the thermal ALD cycle NbCl₅ → purge → SiH₂I₂ → purge for NbSi₂ on the Si-terminated (101̄2) surface of NbSi₂ (doses: 10 Pa for 2 s then 100 Pa for 10 s, with 5 s purges) was studied in a mean-field microkinetic model on rev-vdW-DF2 (worse than guessing on published processes) (remark: this model missed its lab check; some by-products' volatility is assumed; saturation is unsure, as dense layers rebuild the surface; etching; that may be false, as this functional puts deposition too far uphill; the cycles swing, perhaps falsely, and their mean is taken), where its net Nb atom uptake per ALD cycle at 200 °C equals -0.57 atoms/nm² and its net Si atom uptake per ALD cycle at 200 °C equals -1.1 atoms/nm².